Task: estimate the r2SCAN result for cubic V3Ni (space group Pm-3n).
Answer: Ni quadrupolar coupling magnitude 0.680 MHz and highest Ni NQR frequency 0.377 MHz

Q: What does r2SCAN give for tetragonal Mn3NiIr12 (space group P4/mmm)?
A: The atomic volume is 14 A^3/atom.